{"formula": "Fe3MnNi4", "sg": "I4/mmm, No. 139", "xc": "PET-OMat-S (machine-learned potential)", "remark": "doubtful: the cell and its end members may not have kept one structure", "energy of mixing ΔE_mix (reference states: NiFe and NiMn, both in space group P4/mmm) [meV/atom]": 19.76}